Simulation summary

Task: estimate the r2SCAN result for K4AgAu3Zr2S8 (No. 5) (remark: doubtful).
Answer: hole mass (harmonic mean over directions) 0.703 m_e

Task: estimate the r²SCAN+SOC result for the AgInSn (11-20) surface (No. 160) (thickness t = 6.7 Å) (remark: doubtful).
Answer: work function 4.1 eV

Q: What does HSE06 give for neutral Se on the Tl site (8-fold site) in Tl2SiSe3 (No. 2) (36-atom supercell) (remark: doubtful: a hybrid seldom loses a moment, so this one has probably kept a false state from its start)?
A: The theoretical widest gap near the Fermi level is 1.803 eV, the theoretical gap between filled and empty levels is 0.000 eV, the net spin moment of the cell is 0.000 μB and the largest spin moment on one atom is 0.000 μB.
In the lab, undoped Tl2SiSe3 (phase not stated) shows a band gap of 2.1 eV.

Q: What does r²SCAN+SOC give for substitutional Hf on the Zr site in ScZr2Al (No. 123) (25% Hf-doped)?
A: The density of states within about 0.4 eV of the Fermi level is 0.951 states/eV per atom.

Q: What does r2SCAN give for YInCu2Sn2S6 (No. 5)?
A: The mean distance from Y to its 6 nearest neighbours is 2.750 Å and the mean distance from In to its 6 nearest neighbours is 2.671 Å.

Q: What does r²SCAN+SOC give for the Ba2Rh (110) surface (No. 136) (thickness t = 10.1 Å)?
A: The density of states within about 0.2 eV of the Fermi level is 1.032 states/eV per atom.

Q: What does PBEsol give for the Li2UBr6 (010) surface (No. 12) (thickness t = 11.7 Å) (remark: doubtful: the run may have ended in a false, metastable or unconverged electronic or spin state)?
A: The electron affinity is 4.8 eV.

Task: estimate the PBEsol result for In6AlP3As4 (No. 8).
Answer: density of states within about 0.4 eV of the Fermi level 0.441 states/eV per atom

Q: What does r2SCAN give for Cs2Li3GaO4 (No. 72)?
A: The theoretical widest gap near the Fermi level is 4.626 eV and the theoretical gap between filled and empty levels is 4.626 eV.

Task: estimate the r2SCAN result for the Mn3Co4Ga (100) surface (No. 139) (thickness t = 9.9 Å).
Answer: density of states within about 0.2 eV of the Fermi level 0.761 states/eV per atom, spin polarisation near the Fermi level 17.08 % and largest spin moment on one atom 3.606 μB

Task: estimate the PBEsol result for substitutional Co on the In site in InN (1-in-18 replacement).
Answer: substitution energy 2.2 eV

Q: What does LDA give for the KLiS (100) surface (No. 129) (thickness t = 12.8 Å) (remark: doubtful: it includes the strain energy of another functional's geometry)?
A: The surface energy is 0.6 J/m2.

Q: What does PBEsol give for a (110) film of Fe2PtAu (about 8 Å thick)?
A: The net moment is 1.6 μB/atom.

Task: estimate the PBEsol result for Y5N (R-3m).
Answer: lowest optical phonon at the zone centre (negative if imaginary) 33.47 cm⁻¹

Task: estimate the r2SCAN result for NdSbTe (No. 129).
Answer: volume 30 Å³/atom

Task: estimate the WC result for RbLi2F3 (No. 139).
Answer: lowest optical phonon at the zone centre (negative if imaginary) 67.17 cm⁻¹